Computed values

At the DD-r²SCAN level, the Al_{Mg}–Hᵢ complex in rock-salt magnesium oxide (most favourable atomic arrangement for each defect charge) (remark: the pair may not be bound; not checked against measurements) shows a lowest principal value of the elastic dipole (positive if it expands the crystal) (charge +2, Fermi level at the valence band top) of -1.4 eV, a middle principal value of the elastic dipole (positive if it expands the crystal) (charge +2, Fermi level at the valence band top) of 4.9 eV and a highest principal value of the elastic dipole (positive if it expands the crystal) (charge +2, Fermi level at the valence band top) of 4.9 eV. According to HSE, Zn on Al's site in alpha-Al2O3 (R-3c) (in its lowest form at each charge) (remark: the supercell may bias an open shell's anisotropy; not checked against measurements) has a lowest principal value of the elastic dipole (positive if it expands the crystal) (charge +1, Fermi level at the valence band top) of 4.8 eV, a middle principal value of the elastic dipole (positive if it expands the crystal) (charge +1, Fermi level at the valence band top) of 4.8 eV and a highest principal value of the elastic dipole (positive if it expands the crystal) (charge +1, Fermi level at the valence band top) of 11.9 eV. According to DD-r²SCAN, the B_{C}–Mg_{C} complex in diamond (carbon) (most favourable atomic arrangement for each defect charge) has a lowest principal value of the elastic dipole (positive if it expands the crystal) (charge 0) of 27.1 eV, a middle principal value of the elastic dipole (positive if it expands the crystal) (charge 0) of 30.0 eV and a highest principal value of the elastic dipole (positive if it expands the crystal) (charge 0) of 38.4 eV. According to r²SCAN, the Ge_{Ga}–Vac_{O} complex in β-gallium oxide (C2/m) (most favourable atomic arrangement for each defect charge) (remark: not checked against measurements) has a lowest principal value of the elastic dipole (positive if it expands the crystal) (charge +1, Fermi level at the valence band top) of -10.5 eV, a middle principal value of the elastic dipole (positive if it expands the crystal) (charge +1, Fermi level at the valence band top) of -3.5 eV and a highest principal value of the elastic dipole (positive if it expands the crystal) (charge +1, Fermi level at the valence band top) of 1.2 eV.